Calculated properties

PdGe in P213, at 5 GPa by HSE12s (remark: without LO-TO splitting) → top optical phonon 192 cm⁻¹
V5Si in Cmmm by DFT-HSE06 (remark: without LO-TO splitting) → top optical phonon 411 cm⁻¹